First-principles data

When Cs2CaCdSb2 [P-4m2] is calculated with mBJ, the orientationally averaged effective hole mass (harmonic average) is 0.750 m0.
When ordered Cd0.25Hg0.5Zn0.25S [R3m] is calculated with r²SCAN, the orientationally averaged effective hole mass (harmonic average) is 0.213 m0.
When Ga4InSb5 [Imm2] is calculated with r²SCAN (remark: doubtful: the gap is so narrow that the bands may be inverted), the orientationally averaged effective hole mass (harmonic average) is 0.052 m0.
We ran AK13 on YSc2InN4 [I4/mmm] and found that its orientationally averaged effective hole mass (harmonic average) is 0.605 m0.
We ran r²SCAN on CaAgGaSe2S [P1] and found that its orientationally averaged effective hole mass (harmonic average) is 1.086 m0.
We ran r²SCAN+D3(BJ) on Co2AsPO8 [P-1] (remark: doubtful) and found that its orientationally averaged effective hole mass (harmonic average) is 4.699 m0.
When LaAuS3 [P21/m] is calculated with PBEsol, the orientationally averaged effective hole mass (harmonic average) is 1.082 m0, the G_Hill is 13.48 GPa, the Young's modulus (Voigt–Reuss–Hill average) is 37.00 GPa, the highest Gamma-point phonon wavenumber of the calculated cell is 347.8 1/cm, the Hill-averaged Poisson ratio is 0.372 and the polycrystalline longitudinal elastic wave velocity vl is 3.346 km/s.
We ran r²SCAN on Ca4PBiCl2 [P2/m] and found that its orientationally averaged effective hole mass (harmonic average) is 0.453 m0 and its highest Gamma-point phonon wavenumber of the calculated cell is 262.7 1/cm.
We ran r²SCAN on RbCdP [P63/mmc] and found that its orientationally averaged effective hole mass (harmonic average) is 0.130 m0.
We ran r²SCAN on ordered MgSiP1.5As0.5 [C2] and found that its orientationally averaged effective hole mass (harmonic average) is 0.344 m0, its G_Hill is 36.79 GPa, its Young's modulus (Voigt–Reuss–Hill average) is 95.11 GPa, its Hill-averaged Poisson ratio is 0.292 and its polycrystalline longitudinal elastic wave velocity vl is 6.885 km/s.
When KPH2 [Imm2] is calculated with LDA, the orientationally averaged effective hole mass (harmonic average) is 0.606 m0.
We ran r²SCAN+D3(BJ)-ATM on In7As2P5 [R3m] and found that its orientationally averaged effective hole mass (harmonic average) is 0.147 m0.